Simulation summary

CrMnAgO4 [Imma, orthorhombic] was studied in r2SCAN+U, where its magnetization M equals 0.9 μ_B/atom.
Within r2SCAN+rVV10, AuCs6SbPo [P-6, hexagonal] is found to have an average volume per atom of 51 Å³/atom.
Within r2SCAN+U, CrSrP2O7 [P21/c, monoclinic] is found to have an E_form of -2.7 eV per atom.
Within r2SCAN+U, Mn4Ca5O10 [C2, monoclinic] (gap: HSE06, wavelength: 589, thickness: 500) is found to have a computed Kane energy parameter of the lowest vertical band-to-band transition of 0.07 eV.
Within r2SCAN+U, Co2Cs2O5 [P21, monoclinic] is found to have a magnetization M of 0.0 μ_B/atom.
Within PBEsol+DMFT at 600 K with a fixed double counting, NiCo3V [Cm, monoclinic] (double counting: fixed, kelvin: 600) is found to have a relative DMFT spectral weight of the magnetic ions at the poorer gap edge (taken as 0 for no gap or a gap set by a wide band) of 0.0 %.
Within PBE, Ir4Ta3Ti [P4/mmm, tetragonal] is found to have a magnetization M of 0.0 μ_B/atom.
Within HSE06, MgBaI4 [I41/a, tetragonal] is found to have a computed Eg of 4.4 eV.
delafossite CuBO2 was studied in r2SCAN, where its magnetization M equals 0.0 μ_B/atom.
Within r2SCAN+U, Fe4B6O13 [I-42m, tetragonal] is found to have a rigidity modulus of 76 GPa and a modulus of elasticity in tension of 202 GPa.
Pt2Xe3F14 [P1] was studied in r2SCAN+D4, where its E_form equals -1.1 eV per atom.
Cs3PSe3 [P213, cubic] was studied in r2SCAN+rVV10, where its computed smallest valence-to-conduction band separation at the same k-point equals 2.35 eV.